Within r2SCAN+rVV10, Au_Nb (12-fold site) in Nb5Se4 in I4/m (1 in 15) is found to have a N(E) within ~0.4 eV of EF of 0.499 states/eV per atom.

Within PBEsol, V_Zn (q = 0) in ZnGa2O4 in Imma (28-atom cell, from the pure elements) is found to have an E_f of 5.4 eV.

VNi(110) surface in P4/mmm (7.0 Å film) was studied in HSE06, where its N(E) within ~0.2 eV of EF equals 0.843 states/eV per atom.

Within HSE06, Ta6SbAs8P3 in P1 (close pair) is found to have a N(E) within ~0.4 eV of EF of 0.094 states/eV per atom.

Ca2Pt7CuP3 in I-4m2 was studied in r2SCAN, where its N(E) within ~0.4 eV of EF equals 0.410 states/eV per atom.

MgZrRh(100) surface in P4/nmm (16.2 Å film) was studied in HSE12s, where its work function equals 3.9 eV.

Within HSE06, FePt5(10-10) surface in P-62m (4.1 Å film) is found to have a total magnetic moment per atom of 1.2 Bohr magnetons per atom.

Sn_Bi in Bi2Pd in Pa-3 (1 in 16) was studied in PET-OMat-S (machine-learned potential), where its substitutional energy equals -0.1 eV.

Within r2SCAN+SOC, Ca substituting for Sr (site 2 of 2) in BaSr2Cu in R3m (1 in 14) is found to have a substitutional energy of 0.0 eV.

Y3CoTe(010) surface in P2_1/m (5.8 Å film) was studied in PBEsol, where its surface energy equals 1.1 J/m^2.

Mg2NiCu(110) surface in Fm-3m (8.7 Å film) was studied in LDA, where its work function equals 3.6 eV.

Within r2SCAN, Ni2AuIn2(100) surface in P4/mbm (3.4 Å film) is found to have a mean NN distance of 2.535 Å, a slab thickness d between the centres of the outermost atoms of 1.952 Å and a minimum distance between any two atoms of 2.325 Å.

Within r2SCAN+D3(BJ)+SOC, W_Ta (q = 0) in Ta2WMo2Si3 in C2/c (32-atom cell, from the pure elements) (remark: doubtful: it includes the strain energy of another functional's geometry) is found to have an E_f of 0.9 eV.

Mg2Zr6Co3Ru5 in Pm was studied in MACE-MPA-0 (machine-learned potential), where its heat of formation equals -0.4 eV/atom.

Within LDA, Y_Pd (q = 0) (site 3 of 4) in YTi2Pd9 in P4/mmm (24-atom cell, from the pure elements) (remark: doubtful: it includes the strain energy of another functional's geometry) is found to have an E_f of 1.3 eV.

Within r2SCAN, Pt_Co in MgZrIrCo in F-43m (1 in 8) (remark: doubtful) is found to have a M_tot per cell of 2.391 Bohr magnetons.

Within r2SCAN, Te substituting for As (site 1 of 4) in Ga2AlAs2Sb in P3m1 (1 in 12) is found to have an a of 4.159 Å, a unit-cell parameter c of 20.37 Å, an average bond length at the dopant site (4 nearest neighbors) of 2.747 Å and a change in cell volume per atom of 2.215 %.

Within r2SCAN, In_Hf in Y2HfO5 in C2/c (1 in 4) (remark: doubtful) is found to have a substitutional energy of 8.3 eV.

Sr3Al2SnGe in Imm2 was studied in SevenNet-0 (machine-learned potential) (remark: without LO-TO splitting), where its highest optical phonon frequency at Γ equals 335 cm^-1.

CsMnCl3 in Pm-3m was studied in BEEF-vdW, where its largest on-site spin moment equals 4.420 Bohr magnetons.

V_O (q = 0) (site 1 of 4) in CaPbTi2O6 in Amm2 (30-atom cell, from the pure elements) was studied in SevenNet-0 (machine-learned potential), where its E_f equals 5.2 eV.

CsAgRuBr3Cl3 in P1 was studied in PET-OMat-S (machine-learned potential), where its volume per atom equals 36 Å³ per atom.

ScVSb(001) surface in Pnma (12.6 Å film) was studied in optB88-vdW (remark: doubtful: it includes the strain energy of another functional's geometry), where its surface energy equals 1.7 J/m^2.

In2SiS2Se in P-1 was studied in HSE06, where its calculated min. direct gap equals 2.043 eV.